First-principles data

Task: estimate the DFT-HSE06 result for the lithium–yttrium complex (Li<sub>i</sub>–Y<sub>Hf</sub>) in monoclinic hafnium dioxide (charge +1, spin 1/2, about C1 symmetry) (remark: a lower, rearranged state exists).
Answer: net spin on all the Hf atoms -0.03 electrons, net spin on all the Li atoms 0.00 electrons, net spin on all the O atoms 1.04 electrons and net spin on all the Y atoms 0.00 electrons